crystal & method & remark & theoretical band gap E$_g$ including band-tail states [eV] \\
\hline
silicon tantalum oxynitride glass (Ta/(Si+Ta) = 0.28, N/(N+O) = 0.1) & HSE06 & a learned potential made the glass & 4.23 \\
Sr$_{0.5}$Al$_{0.28}$Si$_{0.22}$O$_{1.36}$ glass & r²SCAN & a learned potential made the glass & 3.81 \\
silicon oxynitride glass (N/(N+O) = 0.33) & HSE06 & a learned potential made the glass & 4.90 \\
Si$_{0.51}$Mg$_{0.4}$Ta$_{0.09}$O$_{1.65}$ glass & HSE06 & a learned potential made the glass & 5.46 \\
silicon magnesium tantalum oxynitride glass (Mg/(Si+Mg+Ta) = 0.19, Ta/(Si+Mg+Ta) = 0.12, N/(N+O) = 0.2) & r²SCAN & a learned potential made the glass & 3.26 \\
Al$_{0.5}$Sc$_{0.3}$Si$_{0.2}$O$_{1.6}$ glass & HSE06 & a learned potential made the glass & 5.59 \\
silicon yttrium aluminum oxynitride glass (Y/(Si+Y+Al) = 0.26, Al/(Si+Y+Al) = 0.18, N/(N+O) = 0.19) & HSE06 & a learned potential made the glass & 4.68 \\
La$_{0.5}$Si$_{0.3}$Al$_{0.2}$O$_{1.65}$ glass & HSE06 & a learned potential made the glass & 5.57 \\
silicon magnesium oxynitride glass (Mg/(Si+Mg) = 0.22, N/(N+O) = 0.32) & HSE06 & a learned potential made the glass & 4.32 \\
Al$_{0.5}$La$_{0.26}$Si$_{0.14}$Ta$_{0.1}$O$_{1.67}$ glass & HSE06 & a learned potential made the glass & 5.34 \\
Sr$_{0.57}$Si$_{0.43}$O$_{1.43}$ glass & HSE06 & a learned potential made the glass & 5.09 \\
silicon aluminum yttrium oxynitride glass (Al/(Si+Al+Y) = 0.31, Y/(Si+Al+Y) = 0.18, N/(N+O) = 0.15) & HSE06 & a learned potential made the glass & 4.89 \\